{"formula": "(11-20) Co₃Ni surface", "sg": "R-3m, No. 166", "case": "3.7 Å thick", "xc": "vdW-DF-C09", "density of states within about 0.2 eV of the Fermi energy [states/eV per atom]": 1.503, "degree of spin polarisation around E_F [%]": -77.51, "maximum local spin moment [μ_B]": 1.890}
{"formula": "Pt₂PdCu₃", "sg": "P4/mmm, No. 123", "xc": "DFT-PBEsol", "density of states within about 0.4 eV of the Fermi energy [states/eV per atom]": 1.052}
{"formula": "(100) ordered InP₀.₈As₀.₂ surface", "sg": "I-4, No. 82", "case": "14.0 Å thick", "xc": "DFT-r2SCAN", "electron affinity [eV]": 3.53}
{"formula": "TiV5Ag8", "sg": "Amm2", "xc": "DFT-r2SCAN", "remark": "doubtful: the cell and its end members may not have kept one structure", "ΔE_mix vs. I4/mmm Ti₃Ag₄ and I4/mmm V₃Ag₄ [meV per atom]": 25.34}